Computed values

Within DFT-r2SCAN, C2 N1 Sc2 Y2 (space group C2/m) is found to have a magnetisation of 0.097 T and a spin polarisation at Fermi level of 39 %.